Crystal  System  Theory  Remark  Minimum P–O interatomic distance in charge state 0 [Å]  Magnitude of the P displacement from its lattice site for defect charge 0 [Å]
paratellurite (TeO2)  phosphorus on the oxygen site  DD-RSH-CAM  this charge state isn't settled  1.50  1.79